DFT results

| Compound | Space group | Functional | Reflectance (450 nm) [%] | Reflectance (550 nm) [%] | Reflectance (633 nm) [%] | Reflectance (650 nm) [%] |
|---|---|---|---|---|---|---|
| Mg<sub>2</sub>ZrTa<sub>3</sub>N<sub>6</sub> | C2/m | r²SCAN | 46 | 55 | 56 | 56 |
| BaMg<sub>6</sub>Sn<sub>4</sub> | P-6m2 | r²SCAN | 62 | 60 | 54 | 53 |